First-principles data

When the decomposition of surface-bound NH<sub>3</sub> to surface-bound NH<sub>2</sub> and H on Mo(110) with 10.7 coadsorbed F atoms per nm² (slab area 1.12 × 10⁻¹⁴ cm² per cell) is calculated with rev-vdW-DF2 (remark: this method missed its lab check on clean surfaces' barriers; the layer has a lower arrangement that the search missed; the barrier may be too high, as the path starts above the reactants' lowest state), the forward barrier E<sub>a</sub>,fwd, referenced to the adsorbed reactant is 0.91 eV, the transition-state energy relative to the separately adsorbed products is 1.37 eV and the ΔΔE_TS (covered − clean, each vs. gas phase) is -0.01 eV.

When the elementary step CHC* + * → CH* + C* on Ru(10-11) is calculated with r2SCAN+rVV10//rev-vdW-DF2 (remark: the same calculation in rev-vdW-DF2 missed its lab check), the forward barrier E<sub>a</sub>,fwd, referenced to the adsorbed reactant is 0.52 eV.